Simulation summary

| formula | symmetry | theory | remark | top zone-centre optical mode [1/cm] |
|---|---|---|---|---|
| ScAl₂B₆ | #191 | DFT-PBEsol | without LO-TO splitting | 962 |
| LaYOs₂Ge₂Si₄ | #38 | DFT-PBEsol | without LO-TO splitting | 459 |